DFT results

| Crystal | Symmetry | Method | Formation energy from the elements [eV/atom] |
|---|---|---|---|
| Ca9Te2Se | C2/m | BEEF-vdW | -0.76 |